DFT results

oxygen vacancy (V_O) in amorphous indium gallium zinc oxide with In:Ga:Zn = 10:1:1 was studied in HSE06 (relaxed in HSE06) (remark: a learned potential made the glass; not checked against measurements), where its inter-sample standard deviation of the long-range activation barrier for migration from the deepest site, charge state +2 equals 0.23 eV.